Calculated properties

DFT-PBE gives TiSi2O6 [C2] (under uniaxial strain of -2.4% in the [010] direction) a hole effective mass (harmonic mean over directions) of 2.696 m₀, an elastic strain energy of 1.822 meV/atom and a σ (uniaxial, tension positive) of -1.227 GPa.

PBE+D3(BJ) predicts that MgHgZn2Te4 [P-4m2] has a hole effective mass (harmonic mean over directions) of 0.185 m₀.

GLLB-SC gives TeMoO6 [P4/mbm] (under an applied pressure of 20 GPa) (remark: doubtful) a hole effective mass (harmonic mean over directions) of 2.388 m₀.

MS2 gives MgSn2GeO4 [Cm] (remark: doubtful) a hole effective mass (harmonic mean over directions) of 2.433 m₀.

DFT-PBEsol predicts that NaLi7O4 [P-43m] (remark: doubtful) has a hole effective mass (harmonic mean over directions) of 1.522 m₀.

DFT-PBEsol gives YScGa2O6 [P21/c] ((001) plane strained biaxially by -3%) a hole effective mass (harmonic mean over directions) of 1.202 m₀, an elastic strain energy of 18.45 meV/atom and an avg. in-plane stress (+ = tension) of -8.056 GPa.

DFT-PBE gives Mg6SnZnSe8 [C2/m] ((001) plane strained biaxially by -3%) (remark: doubtful: the gap is so narrow that the bands may be inverted) a hole effective mass (harmonic mean over directions) of 0.534 m₀.

DFT-r2SCAN predicts that In3GaAlN5 [R3m] has a hole effective mass (harmonic mean over directions) of 0.248 m₀.

DFT-PBEsol predicts that ScTaO4 [Cmmm] has a hole effective mass (harmonic mean over directions) of 2.114 m₀, a G_VRH of 95.22 GPa, an E_Hill of 247.1 GPa, a ν (Hill average) of 0.297 and a longitudinal acoustic velocity (polycrystalline average) of 6.977 km/s.

DFT-PBEsol predicts that vacancy-ordered double perovskite Cs2TeCl6 [Fm-3m] (-1.5% uniaxial deformation along [110], cell otherwise fixed) (remark: doubtful) has a hole effective mass (harmonic mean over directions) of 1.984 m₀.

DFT-PBEsol gives ScIn3O6 [Cm] a hole effective mass (harmonic mean over directions) of 2.250 m₀.

DFT-r2SCAN predicts that SnCdO2 [Cm] has a hole effective mass (harmonic mean over directions) of 0.781 m₀.